Computed values

Task: estimate the DFT-r2SCAN result for Ti2NbZnN in P4/mmm.
Answer: interband ε$_2$ at 0.5 eV 63, interband ε$_2$ at 0.75 eV 45, interband ε$_2$ at 1 eV 28, interband ε$_2$ at 1.25 eV 24, interband ε$_2$ at 1.5 eV 23 and interband ε$_2$ at 2 eV 27

Task: estimate the DFT-r2SCAN result for Y$_4$InGaO in Cmcm, No. 63.
Answer: interband ε$_2$ at 3 eV 7.9 and interband ε$_2$ at 5 eV 6.4

Q: What does DFT-r2SCAN give for Sr$_2$NiZn$_4$Ga$_3$ in P$\bar{4}$m2, No. 115?
A: The interband ε$_2$ at 3 eV is 9.8 and the interband ε$_2$ at 5 eV is 6.4.

Task: estimate the DFT-r2SCAN result for SrAu2Ge2 in I4/mmm.
Answer: interband ε$_2$ at 0.5 eV 19, interband ε$_2$ at 0.75 eV 17, interband ε$_2$ at 1 eV 11, interband ε$_2$ at 1.25 eV 8.1, interband ε$_2$ at 1.5 eV 7.1 and interband ε$_2$ at 2 eV 12

Task: estimate the DFT-r2SCAN result for Y$_3$Mg$_2$RhIr$_2$Zn in Amm2, No. 38.
Answer: interband ε$_2$ at 0.5 eV 42, interband ε$_2$ at 0.75 eV 40, interband ε$_2$ at 1 eV 37, interband ε$_2$ at 1.25 eV 40, interband ε$_2$ at 1.5 eV 32 and interband ε$_2$ at 2 eV 19

Task: estimate the DFT-r2SCAN result for Hf$_2$TiZnN in P4/mmm, No. 123.
Answer: interband ε$_2$ at 3 eV 18 and interband ε$_2$ at 5 eV 6.8

Q: What does DFT-r2SCAN give for SrLaMgIn in P4mm, No. 99?
A: The interband ε$_2$ at 0.5 eV is 62, the interband ε$_2$ at 0.75 eV is 48, the interband ε$_2$ at 1 eV is 33, the interband ε$_2$ at 1.25 eV is 27, the interband ε$_2$ at 1.5 eV is 23 and the interband ε$_2$ at 2 eV is 16.

Q: What does DFT-r2SCAN give for BaMgPdSn$_2$ in P4/nmm, No. 129?
A: The interband ε$_2$ at 0.5 eV is 54, the interband ε$_2$ at 0.75 eV is 36, the interband ε$_2$ at 1 eV is 22, the interband ε$_2$ at 1.25 eV is 19, the interband ε$_2$ at 1.5 eV is 13 and the interband ε$_2$ at 2 eV is 11.